DFT results

Compound, Symmetry, Functional, Closest Zr–S contact distance [Å], Closest Y–S contact distance [Å]
Y2ZrS5, Cmcm, r2SCAN+rVV10, 2.47, 2.65